At the r2SCAN level, solute Mn atoms in RhSi in Pnma, no. 62 (rich limits set by the pure elements or spontaneous vacancies, ignoring other compounds) (remark: not checked against measurements) shows a Rh-rich equilibrium activation enthalpy of interstitial diffusion, with its most stable site as the zero of energy of 2.97 eV and a Si-rich equilibrium activation enthalpy of interstitial diffusion, with its most stable site as the zero of energy of 3.78 eV. According to PBEsol on r²SCAN geometries, solute Ir atoms in TiSi in Pnma, no. 62 (rich limits set by the pure elements or spontaneous vacancies, ignoring other compounds) (remark: not checked against measurements) has a Ti-rich equilibrium activation enthalpy of interstitial diffusion, with its most stable site as the zero of energy of 5.47 eV and a Si-rich equilibrium activation enthalpy of interstitial diffusion, with its most stable site as the zero of energy of 4.74 eV. According to optB86b-vdW on r²SCAN geometries, dissolved Ta in MoP in P-6m2 (rich limits set by the pure elements or spontaneous vacancies, ignoring other compounds) (remark: not checked against measurements) has a Mo-rich equilibrium activation enthalpy of interstitial diffusion, with its most stable site as the zero of energy of 8.48 eV and a P-rich equilibrium activation enthalpy of interstitial diffusion, with its most stable site as the zero of energy of 9.85 eV. At the r2SCAN level, solute Fe atoms in TaC in Fm3̄m, no. 225 (rich limits set by the pure elements or spontaneous vacancies, ignoring other compounds) (remark: not checked against measurements) shows a Ta-rich equilibrium activation enthalpy of interstitial diffusion, with its most stable site as the zero of energy of 5.78 eV and a C-rich equilibrium activation enthalpy of interstitial diffusion, with its most stable site as the zero of energy of 6.41 eV. At the RPBE on r²SCAN geometries level, solute Na atoms in HfB₂ in P6/mmm, no. 191 (rich limits set by the pure elements or spontaneous vacancies, ignoring other compounds) (remark: not checked against measurements; may not be converged with the cell's size; this route is in doubt) shows a Hf-rich equilibrium activation enthalpy of interstitial diffusion, with its most stable site as the zero of energy of 9.41 eV and a B-rich equilibrium activation enthalpy of interstitial diffusion, with its most stable site as the zero of energy of 12.34 eV. According to PBEsol on r²SCAN geometries, solute Be atoms in IrO₂ in P4₂/mnm, no. 136 (rich limits set by the pure elements or spontaneous vacancies, ignoring other compounds) (remark: not checked against measurements) has an Ir-rich equilibrium activation enthalpy of interstitial diffusion, with its most stable site as the zero of energy of 1.88 eV and an O-rich equilibrium activation enthalpy of interstitial diffusion, with its most stable site as the zero of energy of 4.53 eV. According to r2SCAN, solute Ni atoms in ZrSi₂ in Cmcm, no. 63 (rich limits set by the pure elements or spontaneous vacancies, ignoring other compounds) (remark: not checked against measurements) has a Zr-rich equilibrium activation enthalpy of interstitial diffusion, with its most stable site as the zero of energy of 3.11 eV and a Si-rich equilibrium activation enthalpy of interstitial diffusion, with its most stable site as the zero of energy of 3.11 eV. At the RPBE on r²SCAN geometries level, dissolved Nb in VN in P-6m2 (rich limits set by the pure elements or spontaneous vacancies, ignoring other compounds) (remark: not checked against measurements) shows a V-rich equilibrium activation enthalpy of interstitial diffusion, with its most stable site as the zero of energy of 11.62 eV and a N-rich equilibrium activation enthalpy of interstitial diffusion, with its most stable site as the zero of energy of 13.57 eV. At the PBEsol on r²SCAN geometries level, solute Rh atoms in WSi₂ in I4/mmm, no. 139 (rich limits set by the pure elements or spontaneous vacancies, ignoring other compounds) (remark: not checked against measurements; may not be converged with the cell's size; this route is in doubt) shows a W-rich equilibrium activation enthalpy of interstitial diffusion, with its most stable site as the zero of energy of 6.49 eV and a Si-rich equilibrium activation enthalpy of interstitial diffusion, with its most stable site as the zero of energy of 7.83 eV. At the RPBE on r²SCAN geometries level, dissolved Os in TaN in P-62m (rich limits set by the pure elements or spontaneous vacancies, ignoring other compounds) (remark: not checked against measurements; may not be converged with the cell's size; this route is in doubt) shows a Ta-rich equilibrium activation enthalpy of interstitial diffusion, with its most stable site as the zero of energy of 7.09 eV and a N-rich equilibrium activation enthalpy of interstitial diffusion, with its most stable site as the zero of energy of 9.06 eV. According to optB86b-vdW on r²SCAN geometries, solute Al atoms in IrSi in Pnma, no. 62 (rich limits set by the pure elements or spontaneous vacancies, ignoring other compounds) (remark: not checked against measurements) has an Ir-rich equilibrium activation enthalpy of interstitial diffusion, with its most stable site as the zero of energy of 2.82 eV and a Si-rich equilibrium activation enthalpy of interstitial diffusion, with its most stable site as the zero of energy of 2.73 eV. At the RPBE on r²SCAN geometries level, dissolved Ti in HfC in Fm-3m (rich limits set by the pure elements or spontaneous vacancies, ignoring other compounds) (remark: not checked against measurements) shows a Hf-rich equilibrium activation enthalpy of interstitial diffusion, with its most stable site as the zero of energy of 9.04 eV and a C-rich equilibrium activation enthalpy of interstitial diffusion, with its most stable site as the zero of energy of 10.16 eV.